Calculated properties

cubic ThRh3(100) on a cubic Ge(100) substrate | r2SCAN+rVV10 | closest atomic contact across the interface: 2.39 Å | dipole potential step across the interface: 0.34 eV
cubic SnTe(100) on a tetragonal Y2Ge2O7(001) substrate | r2SCAN+rVV10 | closest atomic contact across the interface: 2.23 Å
orthorhombic Pt3Ge2(001) on an orthorhombic FeP2(010) substrate | r2SCAN+rVV10 | closest atomic contact across the interface: 2.27 Å | dipole potential step across the interface: -0.34 eV
cubic Ti3AlC(110) on a triclinic Te3SeO8(001) substrate | r2SCAN+rVV10 | closest atomic contact across the interface: 1.82 Å | dipole potential step across the interface: -0.79 eV
tetragonal Fe2B(211) on an orthorhombic AlInN2(010) [wurtzite (10-10)] substrate | r2SCAN+rVV10 | closest atomic contact across the interface: 1.50 Å | dipole potential step across the interface: 0.64 eV
P213 PdGa(111) on P-3m1 PtS2(0001) | r2SCAN+rVV10 | closest atomic contact across the interface: 2.38 Å | dipole potential step across the interface: -0.52 eV
cubic NdSe(100) on a tetragonal Ag2ZnSnS4(001) substrate | r2SCAN+rVV10 | closest atomic contact across the interface: 2.65 Å | dipole potential step across the interface: -2.01 eV
monoclinic Ta6S(001) on a cubic C(110) substrate | r2SCAN+rVV10 | closest atomic contact across the interface: 2.08 Å